First-principles data

Q: What does BEEF-vdW give for AsPd₂Sc₅ (Fmmm, orthorhombic)?
A: The N(E) within ~0.4 eV of EF is 0.992 states/eV per atom.

Task: estimate the DFT (r2SCAN) result for Cr3Si-type PtTi₃.
Answer: N(E) within ~0.4 eV of EF 1.162 states/eV per atom, Voigt–Reuss–Hill shear modulus 57.86 GPa, Hill Young's modulus EH 155.8 GPa, stiffness matrix element C11 261.6 GPa, stiffness matrix element C12 122.9 GPa and stiffness matrix element C44 51.26 GPa

Q: What does hybrid DFT (HSE06) give for neutral vanadium on the tantalum site (next to 1 Hf, 3 Ta and 12 V) in HfTa₃V₈ (P3m1, trigonal) (36-atom cell)?
A: The N(E) within ~0.4 eV of EF is 1.009 states/eV per atom.

Task: estimate the rev-vdW-DF2 result for a tantalum-on-tungsten substitution (Ta_W) (site 1 of 2) in MoTe₈TiW₂ (P3m1, trigonal) (1 in 6).
Answer: N(E) within ~0.4 eV of EF 0.381 states/eV per atom

Q: What does DFT (PBEsol) give for a neutral germanium monovacancy (V_Ge) (next to 6 Ge, 2 Nb, 3 Si and 3 Ti) in Ge₃NbSiTi (C2, monoclinic) (36-atom cell)?
A: The N(E) within ~0.4 eV of EF is 0.351 states/eV per atom.

Q: What does DFT (r2SCAN) give for a neutral aluminum monovacancy (V_Al) (site 7 of 7) in Al₁₃Mg₃ (Amm2, orthorhombic) (32-atom cell) (remark: doubtful: the k-mesh, or the interpolation on it, may be too coarse)?
A: The N(E) within ~0.4 eV of EF is 0.349 states/eV per atom.

Task: estimate the r2SCAN+D3(BJ)+SOC result for AuGeLaSr (F4̄3m, cubic).
Answer: N(E) within ~0.4 eV of EF 0.293 states/eV per atom

Task: estimate the SOGGA result for Pb substituting for Fe in FeSn2 (Fmmm) (1 in 12).
Answer: N(E) within ~0.4 eV of EF 0.670 states/eV per atom, spin polarisation in the vicinity of the Fermi level -3.34 %, total spin moment per cell 1.805 Bohr magnetons and max. atomic spin moment ms 2.167 Bohr magnetons

Q: What does rVV10 give for AlB2-type hafnium diboride (P6/mmm, hexagonal)?
A: The N(E) within ~0.4 eV of EF is 0.095 states/eV per atom.

Q: What does MS0 give for NaBaNb2O6 (P4/mmm)?
A: The N(E) within ~0.4 eV of EF is 0.176 states/eV per atom.

Q: What does hybrid DFT (HSE06) give for a neutral titanium monovacancy (V_Ti) in Al₁₆Ru₇Ti₆ (Fm3̄m, cubic) (29-atom cell)?
A: The N(E) within ~0.4 eV of EF is 0.357 states/eV per atom.

Q: What does hybrid DFT (HSE06) give for a neutral phosphorus interstitial (Pᵢ) in Ge₃PS₄Y₈ (R3̄m, rhombohedral) (32-atom cell)?
A: The N(E) within ~0.4 eV of EF is 0.193 states/eV per atom.